Formula; Space group; Case; Functional; Work function Φ [eV]
ZrAsS; Immm; (100) surface, 5.4 Å film; GGA-PBEsol; 3.65